First-principles data

According to PET-OMat, anharmonic (SCPH), on a structure that the potential relaxed and DFT didn't, Ba2Pt2BCl2 [I4/mmm] (temperature: 300) has a lowest static frequency in the superlattice at 300 K by SCPH in a learned potential of -30 cm⁻¹, a static frequency of the softest mode that doubles the cell at 300 K by SCPH in a learned potential of -30 cm⁻¹ and an anharmonicity σ at 300 K by SCPH in a learned potential of 0.35.